Simulation summary

Task: estimate the PBEsol ΔSCF on r²SCAN+rVV10 geometries result for a surface Si atom (bonded to 3 Si, and to N of the adsorbate; 0.4 Å below the adsorbate-free surface's top heavy atom) beside intact adsorbed tBuNH2 on pristine p(2×2)-reconstructed Si(100) with buckled dimers (adsorbed at an areal density of 0.85/nm²).
Answer: Si 2p3/2 XPS peak position on a binding-energy scale zeroed at the adsorbate-free surface's vacuum level and calibrated with one measured line 105.07 eV and EB(Si 2p3/2) − EB(substrate Si 2p3/2) 0.73 eV

Q: What does scalar-relativistic r²SCAN give for the boron–scandium neutral-atom pair in isolation (lowest unrestricted SCF solution located)?
A: The total spin squared ⟨S²⟩ at an interatomic distance of 1.4 Å is 0.00, the total spin squared ⟨S²⟩ at an interatomic distance of 1.5 Å is 0.00, the total spin squared ⟨S²⟩ at an interatomic distance of 1.6 Å is 0.00 and the total spin squared ⟨S²⟩ at an interatomic distance of 1.8 Å is 6.00.

Task: estimate the r²SCAN on HSE06 geometries result for an O-on-C substitution adjacent to a C-site vacancy in beta-silicon carbide (3C polytype, charge +1, spin 1/2, about Cs symmetry, nucleus: O with 3 Si at 1.84 to 1.85 Å, part of the defect, 3.72 Å from the atom with the most spin).
Answer: quadrupolar coupling constant χ of oxygen-17 6.45 MHz and N↑ − N↓ in the atom's Voronoi cell -0.004 electrons

Q: What does rev-vdW-DF2 give for MoOCl3 adsorbed on Cl-precovered Mo(110) with 5.3 Cl atoms per nm² (A = 1.12 nm²) (remark: this method missed its lab check on clean surfaces; the layer rearranges into a higher form than its reference, and a lower one may exist; it may split as it lands)?
A: The adsorption energy, with more negative values meaning stronger binding is -3.84 eV.

Task: estimate the r²SCAN result for an O atom (neighbours Ga at 1.85 Å (which has 4 O), Zn at 2.05 Å (4 O), Zn at 2.07 Å (5 O), In at 2.23 Å (6 O); 2.41 Å from the defect) at interstitial H (charge 0; as H on metal; nearest metals Zn at 1.7 Å, Ga at 2.0 Å, Zn at 2.3 Å, Ga at 2.5 Å and Ga at 3.4 Å) in a-In–Ga–Zn–O with cation ratio In:Ga:Zn = 1:1:2 (remark: a learned potential made the glass; the structure isn't a minimum in HSE06; this form is never the stable one in HSE06).
Answer: s contribution to the local spin moment in the PAW sphere 0.004 electrons and p-projected spin density integrated over the atomic PAW sphere 0.082 electrons

Q: What does optB88-vdW//rev-vdW-DF2 give for a Rh2Si(1 0 2) slab (space group Pnma) (outer planes as cut: Rh/Rh/Rh/Rh at depths of 0.0/0.2/0.3/0.5 Å, axes: 5.5 × 3.9 × 7.4 Å) (remark: not checked against measurements)?
A: The electron work function is 5.03 eV.

Q: What does r²SCAN+rVV10 give for Ni(MeCp)2 adsorbed on hydroxylated α-Al2O3(0001), with 15.3 bridging OH per nm² (associative (non-dissociative) adsorption at 0.73 nm⁻²) (remark: not checked against measurements)?
A: The Ead (negative values indicate attraction to the surface) is -0.80 eV.

Q: What does transition-state theory on optB88-vdW//r²SCAN+rVV10 give for the reaction Mo(PhEt)2 → C16H19Mo* + H* (by C-H scission; Mo(PhEt)2 = bis(ethylbenzene)molybdenum) at a full inhibitor layer of (dimethylamino)trimethylsilane (bound by SiMe3(NMe2) → SiC5H14N* + ½ H2; 2.0 per nm²), less one molecule per cell, on bare W(110) slab (A = 1.48 nm², P = 10 Pa) (remark: not checked against measurements; a structure isn't fully relaxed; with estimated vibrations)?
A: The log10 of the probability of reaction per gas-surface collision at 250 °C is 0.0.

Task: estimate the rev-vdW-DF2 result for the reaction Ir(acac)* + O* → Ir* + CH3C(O)2CHC(CH3)O* on Ir(211) (acac: acetylacetonate) (remark: this method puts whole depositions too far uphill).
Answer: ΔEr (each adsorbed species calculated separately) 1.02 eV

Task: estimate the r²SCAN+rVV10 result for one Ne atom in amorphous HfSiO4 network (at rest in the lowest-energy site of one cell, centered 3.21 Å from the nearest atom of the pristine glass, shortest contact Ne–O 3.21 Å) (remark: a learned potential made the glass).
Answer: highest harmonic frequency of the guest (host atoms fixed) 50 1/cm and guest harm. vib. freq. (2nd highest, glass fixed) 40 1/cm

Task: estimate the r²SCAN + dilute-defect thermodynamics with r²SCAN vibrations result for W_Al–Al_i defect pair in Al5W (space group P6_322) (lowest-energy structure identified) (remark: not checked against measurements).
Answer: log₁₀ of the thermal-equilibrium defect concentration per lattice site at 400 °C at exact stoichiometry -42.1, log10 of the equilibrium defect site fraction (per lattice site) at 400 °C, 0.2 at.% Al excess -48.9 and log10 of the equilibrium defect site fraction (per lattice site) at 400 °C, 0.2 at.% W excess -34.1

Task: estimate the RPBE//r²SCAN+rVV10 result for a neutral Si atom on Ga's site in H-covered GaN(0001)-2×2 with N adatoms (1.05 nm² cell) (remark: r2SCAN+rVV10 missed its lab check; the polar slab has an unscreened field).
Answer: segregation energy from the fifth atomic layer to the top atomic layer (a covered site) (negative if favourable) -0.28 eV, segregation energy from the fifth atomic layer to the top atomic layer (a site that bears an adatom) (negative if favourable) 0.38 eV and segregation energy E_seg in the third atomic layer relative to the fifth (negative if favourable) -0.28 eV

Q: What does optB88-vdW//r²SCAN+rVV10 give for the reaction Si(nPr)Cl3 → Si(nPr)Cl2* + Cl* (Si(nPr)Cl3 = trichloro(propyl)silane) on clean TiN(100) (supercell area of 1.16 nm²) (remark: not checked against measurements)?
A: The ΔE_rxn (separated reactants → adsorbed products) is -1.99 eV.

Task: estimate the r²SCAN + Boltzmann transport result for rock-salt LuS (space group Fm-3m) (remark: this method missed its lab check; the phonons aren't converged; the mean free path is too short for Boltzmann transport to be reliable).
Answer: intrinsic (phonon-limited) resistivity ρ at 295 K 26.2 μΩ·cm, intrinsic (phonon-limited) resistivity ρ at 373 K 33.4 μΩ·cm and intrinsic (phonon-limited) resistivity ρ at 673 K 59.6 μΩ·cm

Q: What does r²SCAN give for an O atom (bonded to 3 In and 1 Zn; to 2 In and 1 Zn without the defect; 3.13 Å from the defect) at an O vacancy holding one H (charge -1; as H on metal; the missing O was bonded to 3 In and 1 Zn; nearest metals Zn at 1.7 Å, In at 2.1 Å, In at 2.4 Å, In at 2.5 Å and In at 3.5 Å) in a-In–Ga–Zn–O with cation ratio In:Ga:Zn = 3:1:2 (remark: such values missed their lab check; a learned potential made the glass; it may ionize in a larger cell; metals trap two of the electrons, and in HSE06 such forms are almost never as stable as charge +1)?
A: The electric quadrupole coupling constant C_Q of the O-17 nucleus is 2.47 MHz and the EFG tensor asymmetry is 0.60.

Task: estimate the harmonic transition-state theory on rev-vdW-DF2 result for the surface reaction BH(ads) → B(ads) + H(ads) on Ru(0001) (remark: this method missed its lab check on barriers).
Answer: log10(kf/s⁻¹) at 200 °C 10.3, log10(kf/s⁻¹) at 300 °C 10.7, log10(kf/s⁻¹) at 400 °C 11.1 and log₁₀(k_−1/s⁻¹), reverse step, per site with θ = 1 for each reacting adsorbate, T = 300 °C 10.1

Q: What does scalar-relativistic LDA give for an isolated pair of neutral H and Rb atoms (lowest electronic state found, head-on collision, by centre-of-mass energy) (remark: not checked against measurements)?
A: The turning-point distance for a collision energy of 1000 eV is 0.175 angstrom and the turning-point distance for a collision energy of 3000 eV is 0.0918 angstrom.

Q: What does HSE06 on r²SCAN geometries give for an O atom (bonded to 2 In and 1 Ga; 3.28 Å from the defect) at interstitial H (charge -1; as a hydroxyl; nearest metals Ga at 2.3 Å, Zn at 2.5 Å, Zn at 2.5 Å, Zn at 2.5 Å and Ga at 2.6 Å) in a-In–Ga–Zn–O with cation ratio In:Ga:Zn = 4:2:3 (remark: such values missed their lab check; a learned potential made the glass; it may ionize in a larger cell; metals trap two of the electrons, and in HSE06 such forms are almost never as stable as charge +1)?
A: The electric quadrupole coupling constant C_Q of the O-17 nucleus is 3.98 MHz.

Task: estimate the r²SCAN result for ScCoB4 (space group Pbam) (r2SCAN structure, axes c < a < b).
Answer: G/A (ballistic) across (111) 0.376 ×10¹⁵ S/m²

Task: estimate the PBE0-D3(BJ)//ωB97X-D3(BJ) result for dissociative ionization of gas-phase MoO2Cl(OH) by electron impact to give MoOCl(OH)⁺ + O + 2e⁻ (remark: not checked against measurements).
Answer: reaction threshold energy from thermochemistry at 0 K 14.70 eV

Task: estimate the ωB97M-V//ωB97X-D3(BJ) result for the SrCl + Cl⁺ + 2e⁻ channel in the electron ionization of gas-phase SrCl2 (remark: not checked against measurements).
Answer: reaction threshold energy from thermochemistry at 0 K 17.94 eV

Q: What does HSE06 on r²SCAN geometries give for a Ga atom (with a share of the trapped electrons; neighbours O at 1.87, 1.88 and 1.93 Å; nearest metal In at 2.66 Å; 2.78 Å from the defect) at interstitial H (charge -1; as a hydroxyl; nearest metals Zn at 2.4 Å, Zn at 2.4 Å, Zn at 2.5 Å, In at 2.7 Å and Ga at 2.8 Å) in amorphous InGaZnO4 (remark: such values missed their lab check; a learned potential made the glass; metals trap two of the electrons, and in HSE06 such forms are almost never as stable as charge +1; includes a lasting rearrangement of the glass)?
A: The ⁷¹Ga quadrupolar coupling constant C_Q is 22.6 MHz and the EFG tensor asymmetry is 0.49.

Q: What does transition-state theory on optB88-vdW//r²SCAN+rVV10 give for H2 adsorbed on β-Si3N4(0001) with 6.0 OH and 6.0 NH per nm², carrying the product of O-H* + MoCl5 → O-MoCl4* + HCl (A = 1.50 nm², P = 10 Pa) (remark: not checked against measurements; the precursor's own reaction is doubtful; the slab has a lower form)?
A: The log10 of the equilibrium fractional coverage of the molecular (non-dissociated) precursor state at 250 °C, ignoring its reactions is -6.9.

Task: estimate the PBEsol on rescaled r²SCAN geometries (VASP) result for N on Ge's site at the extrinsic stacking fault on (111) in Ge (space group Fd-3m) (charge 0, with its carrier, as in a heavily doped crystal) (remark: not checked against measurements).
Answer: E_seg at the site nearest the fault plane, negative for binding -0.027 eV and minimum segregation energy among sites near the fault, negative if attractive -0.050 eV